According to LDA, planar-constrained hexagonal h-AlN with 8.33% of the cations replaced by Ca and 8.33% by Hf (in-plane cell vectors of the wurtzite phase's (0001) plane scaled by 0% biaxial strain, one special quasi-random Al40Ca4Hf4N48 cell) (remark: not checked against measurements) has an energy relative to the wurtzite film of 325.5 meV per formula unit. At the PBEsol level, planar-constrained hexagonal h-AlN with 8.33% of the cations replaced by Mg and 8.33% by Si (in-plane cell vectors of the wurtzite phase's (0001) plane scaled by +2% biaxial strain, one special quasi-random Al40Mg4Si4N48 cell) (remark: not checked against measurements) shows an energy relative to the wurtzite film of 242.3 meV per formula unit. According to LDA, planar-constrained hexagonal h-AlN with 16.7% of the cations replaced by Mg and 16.7% by Si (in-plane cell vectors of the wurtzite phase's (0001) plane scaled by 0% biaxial strain, one special quasi-random Al32Mg8Si8N48 cell) (remark: not checked against measurements) has an energy relative to the wurtzite film of 401.0 meV per formula unit. At the LDA level, ZnO in the flat-layer P6_3/mmc-type hexagonal structure (planarity imposed), 8.33% of cation sites occupied by Ca (in-plane cell vectors of the wurtzite phase's (0001) plane scaled by +2% biaxial strain, one special quasi-random Zn44Ca4O48 cell) (remark: not checked against measurements) shows an energy relative to the wurtzite film of 142.4 meV per formula unit. At the r2SCAN level, GaN in the flat-layer P6_3/mmc-type hexagonal structure (planarity imposed), 16.7% of cation sites occupied by In (in-plane cell vectors of the wurtzite phase's (0001) plane scaled by -1% biaxial strain, one special quasi-random Ga40In8N48 cell) (remark: not checked against measurements) shows an energy relative to the wurtzite film of 585.8 meV per formula unit.